Rb₄CdSi₂O₇ in P-1 by r²SCAN -> minimum Si–O interatomic distance 1.60 Å, minimum Cd–O interatomic distance 2.19 Å, minimum Rb–O interatomic distance 2.83 Å
La2Cu4AuSn3 in P-4m2 by r²SCAN -> minimum Cu–Sn interatomic distance 2.53 Å, minimum Cu–Au interatomic distance 2.60 Å, minimum La–Cu interatomic distance 3.38 Å
KTlGeO4 in P21/m by r²SCAN -> minimum Ge–O interatomic distance 1.74 Å, minimum Tl–O interatomic distance 2.24 Å, minimum K–O interatomic distance 2.58 Å
Y₂MgRu₃ in P6₃/mmc by r²SCAN -> smallest ruthenium–ruthenium separation d_min 2.63 Å, minimum Mg–Ru interatomic distance 2.73 Å, minimum Y–Ru interatomic distance 3.13 Å
Mo2Fe3Si in P63/mmc by r²SCAN -> smallest iron–iron separation d_min 2.32 Å, minimum Fe–Si interatomic distance 2.41 Å, minimum Mo–Si interatomic distance 2.78 Å
Y₂Cu₃Ga₅ in P-4m2 by r²SCAN -> minimum Cu–Ga interatomic distance 2.40 Å, smallest gallium–gallium separation d_min 2.44 Å, minimum Y–Ga interatomic distance 3.14 Å
Cs2CaMgAs2 in P-4m2 by r2SCAN+rVV10 -> minimum Ca–As interatomic distance 2.86 Å, minimum Mg–As interatomic distance 2.86 Å, minimum Cs–As interatomic distance 3.79 Å
Zr₃SnB in Cmcm by r²SCAN -> minimum Zr–B interatomic distance 2.38 Å, minimum Zr–Sn interatomic distance 3.01 Å
Ra3P2S8 in P-3m1 by r2SCAN+rVV10 -> minimum P–S interatomic distance 2.01 Å, minimum Ra–S interatomic distance 3.17 Å
Na₂Mg₂(C₂O₄)₃·2H₂O in P2₁/c by r2SCAN+rVV10 -> minimum H–O interatomic distance 0.98 Å, minimum C–O interatomic distance 1.25 Å, minimum Mg–O interatomic distance 2.04 Å, minimum Na–O interatomic distance 2.29 Å
LaNiZn₁₁ in C2/m by r²SCAN -> minimum Ni–Zn interatomic distance 2.49 Å, smallest zinc–zinc separation d_min 2.49 Å, minimum La–Zn interatomic distance 3.18 Å
C₁₆H₁₄FeN₅O₃S in P-1 by r2SCAN+rVV10 -> minimum Fe–N interatomic distance 1.68 Å, minimum C–S interatomic distance 1.77 Å
NiTiO₃ in P1 by r2SCAN+U -> minimum Ti–O interatomic distance 1.76 Å, minimum Ni–O interatomic distance 1.97 Å
ScCu₄Zn₄ in I4/mmm by r²SCAN -> smallest copper–copper separation d_min 2.50 Å, minimum Cu–Zn interatomic distance 2.62 Å, minimum Sc–Cu interatomic distance 2.70 Å
Cs₂Tl₄O₇ in P-31m by r²SCAN -> minimum Tl–O interatomic distance 2.14 Å, minimum Cs–O interatomic distance 3.19 Å
Sr2SnI6 in C2/m by r2SCAN+rVV10 -> minimum Sn–I interatomic distance 3.19 Å, minimum Sr–I interatomic distance 3.27 Å